Q: What does LDA give for CuPt-ordered GaInSb2 (remark: doubtful: it includes the strain energy of another functional's geometry)?
A: The energy relative to the C222 structure is -94.33 meV/atom.

Task: estimate the revTPSS result for SiSn (space group F-43m, no. 216) (remark: doubtful: it includes the strain energy of another functional's geometry).
Answer: energy relative to the C222 structure -25.50 meV/atom